First-principles data

compound	space group	functional	result
LaLuSe3	Cmcm	DFT-r2SCAN	static dielectric constant 18.3
HfS2	Pa-3	derived from perturbation theory for the dielectric response (r²SCAN)	largest principal refractive index 3.33; largest principal Born charge of Hf 7.49 e